DFT results

Compound  Space group  Functional  Result
Na2Sc2SnS6  C2/m  the study of doping limits (r2SCAN, against HSE06's band edges)  p-type doping limit above the valence-band top 1.15 eV; n-type doping limit below the conduction-band bottom 0.42 eV; lower doping limit 0.42 eV
B25C6N25  Cm  the study of doping limits (r2SCAN+rVV10, against HSE06's band edges)  p-type doping limit above the valence-band top -1.08 eV; n-type doping limit below the conduction-band bottom -0.45 eV; higher doping limit -0.45 eV
CsGe4BSe10  I-4  the study of doping limits (r2SCAN+rVV10, against HSE06's band edges)  p-type doping limit above the valence-band top 1.44 eV; n-type doping limit below the conduction-band bottom 1.06 eV; lower doping limit 1.06 eV
NaCdInI2Br2  Pnma  the study of doping limits (r2SCAN, against HSE06's band edges)  p-type doping limit above the valence-band top 1.14 eV; n-type doping limit below the conduction-band bottom 0.96 eV; lower doping limit 0.96 eV
strontium tantalum nitride (SrTa2N4)  Pnma  the study of doping limits (r2SCAN+rVV10, against HSE06's band edges)  p-type doping limit above the valence-band top 1.17 eV; n-type doping limit below the conduction-band bottom -0.67 eV; higher doping limit 1.17 eV
magnesium cadmium oxide (MgCd2O3)  C2/m  the study of doping limits (r2SCAN, against HSE06's band edges)  p-type doping limit above the valence-band top 0.42 eV; n-type doping limit below the conduction-band bottom -0.99 eV
CuGePS  Pca21  the study of doping limits (r2SCAN, against HSE06's band edges)  p-type doping limit above the valence-band top -0.51 eV; n-type doping limit below the conduction-band bottom 0.24 eV
Cu2Mg8S9  P-31m  the study of doping limits (r2SCAN+rVV10, against HSE06's band edges)  p-type doping limit above the valence-band top 0.78 eV; n-type doping limit below the conduction-band bottom 1.76 eV
wurtzite beryllium telluride  P6_3mc  the study of doping limits (r2SCAN, against HSE06's band edges)  p-type doping limit above the valence-band top -1.03 eV; n-type doping limit below the conduction-band bottom 0.99 eV
barium tin oxide (Ba5Sn4O13)  I4/mmm  the study of doping limits (r2SCAN, against HSE06's band edges)  p-type doping limit above the valence-band top 0.82 eV; n-type doping limit below the conduction-band bottom -1.19 eV
rocksalt baria  Fm-3m  the study of doping limits (r2SCAN, against HSE06's band edges)  p-type doping limit above the valence-band top 0.24 eV; n-type doping limit below the conduction-band bottom -0.81 eV
Cs2Cu3InTe4  Ibam  the study of doping limits (r2SCAN+rVV10, against HSE06's band edges)  p-type doping limit above the valence-band top -0.38 eV; n-type doping limit below the conduction-band bottom 1.15 eV
GeSi4H2  P-3m1  the study of doping limits (r2SCAN+rVV10, against HSE06's band edges)  p-type doping limit above the valence-band top -1.21 eV
NaSbO2 (sodium metaantimonite)  C2/c  the study of doping limits (r2SCAN+rVV10, against HSE06's band edges)  p-type doping limit above the valence-band top 0.97 eV; n-type doping limit below the conduction-band bottom 0.27 eV; lower doping limit 0.27 eV
GeSi3  R-3m  the study of doping limits (r2SCAN, against HSE06's band edges)  p-type doping limit above the valence-band top -1.52 eV; n-type doping limit below the conduction-band bottom -1.20 eV
LaCdAsO  R-3m  the study of doping limits (r2SCAN, against HSE06's band edges)  p-type doping limit above the valence-band top -0.70 eV
Cd2SeS  P213  the study of doping limits (r2SCAN+rVV10, against HSE06's band edges)  p-type doping limit above the valence-band top -0.18 eV; n-type doping limit below the conduction-band bottom -1.17 eV
In6Sb2As3P  P1  the study of doping limits (r2SCAN+rVV10, against HSE06's band edges)  p-type doping limit above the valence-band top -0.64 eV
indium gallium aluminum arsenide (In7GaAl8As16)  P-4  the study of doping limits (r2SCAN, against HSE06's band edges)  p-type doping limit above the valence-band top -0.33 eV; n-type doping limit below the conduction-band bottom -0.45 eV
Ca2PI  R-3m  the study of doping limits (r2SCAN, against HSE06's band edges)  p-type doping limit above the valence-band top 0.44 eV; n-type doping limit below the conduction-band bottom -0.62 eV; higher doping limit 0.44 eV
sodium thallium yttrium telluride (NaTl8YTe6)  I4/m  the study of doping limits (r2SCAN+rVV10, against HSE06's band edges)  p-type doping limit above the valence-band top -0.62 eV; n-type doping limit below the conduction-band bottom 0.39 eV
Bi2Ti5O13  P-1  the study of doping limits (r2SCAN+rVV10, against HSE06's band edges)  p-type doping limit above the valence-band top 1.56 eV; n-type doping limit below the conduction-band bottom 0.39 eV
zinc molybdenum oxide (Zn2Mo3O8)  P6_3mc  the study of doping limits (r2SCAN, against HSE06's band edges)  p-type doping limit above the valence-band top 0.73 eV; n-type doping limit below the conduction-band bottom -0.07 eV
B2 thallium monochloride  -  the study of doping limits (r2SCAN+rVV10, against HSE06's band edges)  p-type doping limit above the valence-band top 0.01 eV; n-type doping limit below the conduction-band bottom 0.23 eV
SbSBr (antimony sulfide bromide)  Pnma  the study of doping limits (r2SCAN+rVV10, against HSE06's band edges)  p-type doping limit above the valence-band top 0.48 eV; n-type doping limit below the conduction-band bottom 0.49 eV; lower doping limit 0.48 eV
ZnIn2GeN4  I-42m  the study of doping limits (r2SCAN, against HSE06's band edges)  p-type doping limit above the valence-band top 1.41 eV; n-type doping limit below the conduction-band bottom -1.32 eV
ordered CaTe0.25S0.75  C2/m  the study of doping limits (r2SCAN+rVV10, against HSE06's band edges)  p-type doping limit above the valence-band top -0.57 eV; n-type doping limit below the conduction-band bottom -1.19 eV; higher doping limit -0.57 eV
cesium yttrium selenide (CsYSe2)  R-3m  the study of doping limits (r2SCAN+rVV10, against HSE06's band edges)  p-type doping limit above the valence-band top -0.53 eV; n-type doping limit below the conduction-band bottom -1.08 eV
BiSiTe3  R-3  the study of doping limits (r2SCAN+rVV10, against HSE06's band edges)  p-type doping limit above the valence-band top -0.35 eV
NaSb3O8  P2_1/c  the study of doping limits (r2SCAN, against HSE06's band edges)  p-type doping limit above the valence-band top 1.66 eV; n-type doping limit below the conduction-band bottom -0.90 eV
zirconium tin oxide (ZrSnO3)  R-3  the study of doping limits (r2SCAN+rVV10, against HSE06's band edges)  p-type doping limit above the valence-band top 0.51 eV; n-type doping limit below the conduction-band bottom 1.02 eV
Cd3TeSeS  P3m1  the study of doping limits (r2SCAN+rVV10, against HSE06's band edges)  p-type doping limit above the valence-band top -0.48 eV; n-type doping limit below the conduction-band bottom -0.73 eV